CuAu-ordered Al0.5Ga0.5N in P-4m2, 1/1 SL | DFT (r2SCAN) | calculated density 4.754 g/cm³ | average nearest-neighbor distance ⟨dNN⟩ 1.906 Å | cell length a 3.138 Å | c-axis length 4.423 Å | mean interatomic distance between aluminum and its 4 nearest neighbouring atoms 1.892 Å | mean interatomic distance between gallium and its 4 nearest neighbouring atoms 1.948 Å
MoSe2, sheet, two layers, turned 180°, Se over Mo | DFT (PBEsol) | VBM depth below vacuum 5.09 eV
TiAl in P-3m1, 2 + 2 superlattice | DFT (PBEsol) | ρλ along the c-axis 29.09 10⁻¹⁶ Ω m²
In4AlGaN6 in Pc, 2/2 SL | PBE+D3 (remark: doubtful: it includes the strain energy of another functional's geometry) | enthalpy of formation -0.24 eV/atom
ordered Al0.5Ga0.5P in P-4m2, 1/1 SL | DFT (PBEsol) (remark: doubtful) | average electron effective mass 0.41 m_0
ordered Cs0.5Rb0.5CuS2 in Amm2, 1/1 SL | DFT (PBEsol) | cell volume per atom 32.7 Å3/atom
ordered In0.5Al0.5Sb in R3m | DFT (PBEsol) | enthalpy of formation -0.08 eV/atom
ordered In0.75Ga0.25Te0.5Se0.25S0.25 in P3m1, 3/3 SL | MACE-MPA-0+D3(BJ) (machine-learned potential) | cell volume per atom 30.4 Å3/atom
ordered Mg0.5Cd0.5O in P-4m2 | SevenNet-0 (machine-learned potential) | enthalpy of formation -1.82 eV/atom
Sb2SeTe2, two-dimensional crystal, 0°-stacked bilayer with Se directly above non-interfacial Te | PBE+D3(BJ) (remark: doubtful) | electron affinity (EA) 4.08 eV
ZrMoGe2Si2 in Amm2 | r²SCAN+SOC | DOS near EF (about ±0.4 eV) 0.370 states/eV per atom
TaNbCN in P3m1, 3/3 SL | MS2 | DOS near EF (about ±0.4 eV) 0.463 states/eV per atom